GGA-PBE predicts that cubic Li3SrAlTe4 [P-43m] (+2% biaxial strain in the (001) plane) has a hole conductivity effective mass (directional harmonic mean) of 0.817 m_e, an E_strained − E_unstrained of 3.320 meV atom⁻¹ and an average in-plane normal stress (+ tensile, − compressive) of 0.908 GPa. r2SCAN meta-GGA gives orthorhombic Na4SeSO8 [F222] (-3.6% uniaxial strain along [100]) (remark: doubtful) a hole conductivity effective mass (directional harmonic mean) of 4.755 m_e. GFN1-xTB (tight binding) predicts that trigonal HfSi4C5 [P3m1] (remark: doubtful) has a hole conductivity effective mass (directional harmonic mean) of 2.248 m_e. GGA-PBEsol gives hexagonal ZrSiC2 [P63mc] (-1% biaxial strain in the (10-10) plane) (remark: doubtful: the k-points may have missed a band edge, or a crossing of bands) a hole conductivity effective mass (directional harmonic mean) of 0.235 m_e. r2SCAN meta-GGA predicts that tetragonal LaTaO4 [P-4m2] has a hole conductivity effective mass (directional harmonic mean) of 8.359 m_e. LAK gives CdPbTe2 [R3m] a hole conductivity effective mass (directional harmonic mean) of 0.537 m_e. GGA-PBEsol gives stannite CuZn2GaS4 (+2% uniaxial strain along [001]) a hole conductivity effective mass (directional harmonic mean) of 0.396 m_e. GGA-PBE predicts that BaSr2Ti2SnO9 [P3m1] (+2% biaxial strain in the (11-20) plane) (remark: doubtful) has a hole conductivity effective mass (directional harmonic mean) of 1.251 m_e. GGA-PBE gives tetragonal InAlSb2 [P-4m2] (-1% uniaxial strain along [100]) a hole conductivity effective mass (directional harmonic mean) of 0.060 m_e, an E_strained − E_unstrained of 0.817 meV atom⁻¹ and a uniaxial stress (tension positive) of -0.660 GPa. rev-vdW-DF2 predicts that trigonal InAl5P6 [P3m1] has a hole conductivity effective mass (directional harmonic mean) of 0.384 m_e. GGA-PBEsol predicts that GaPO4 [I-4] (remark: doubtful) has a hole conductivity effective mass (directional harmonic mean) of 4.511 m_e. r2SCAN meta-GGA predicts that rhombohedral Zn2SnSiO6 [R3] has a hole conductivity effective mass (directional harmonic mean) of 2.501 m_e. GGA-PBE predicts that orthorhombic SrHfO3 [Imma] (-1.5% biaxial strain in the (001) plane) (remark: doubtful) has a hole conductivity effective mass (directional harmonic mean) of 2.281 m_e. GGA-PBE gives trigonal GaAlN2 [P3m1] (-3.6% biaxial strain in the (0001) plane) a hole conductivity effective mass (directional harmonic mean) of 0.691 m_e, an E_strained − E_unstrained of 42.17 meV atom⁻¹ and an average in-plane normal stress (+ tensile, − compressive) of -17.60 GPa. GGA-PBEsol gives a sheet of CaHI (on the lattice of CaHBr) a hole conductivity effective mass (directional harmonic mean) of 0.478 m_e. GGA-PBEsol gives trigonal BeZn3S4 [P3m1] a hole conductivity effective mass (directional harmonic mean) of 0.489 m_e.